Simulation summary

## a-InGaZnO4 model prepared by cooling at 270 K/ps, O atom (bonded to 1 In and 2 Ga; 3.69 Å from the defect) at an O vacancy holding one H (charge -1; as H on metal; the missing O was bonded to 1 In, 1 Ga and 2 Zn; nearest metals Ga at 1.9 Å, Zn at 2.4 Å, Zn at 2.5 Å, In at 2.9 Å and Ga at 3.4 Å)
LAK on r2SCAN geometries results
remark: such values missed their lab check; a learned potential made the glass; it may ionize in a larger cell; metals trap two of the electrons, and in HSE06 such forms are almost never as stable as charge +1
C_Q(¹⁷O): 4.89 MHz